First-principles data

Compound & Space group & Functional & Remark & Energy of mixing from CaIn2O4 and CaIn2S4 in the Fd-3m structure [meV/atom] \\
\hline
Ca2In4S5O3 & Cm & HSE06 & doubtful: it includes the strain energy of another functional's geometry & 73.80 \\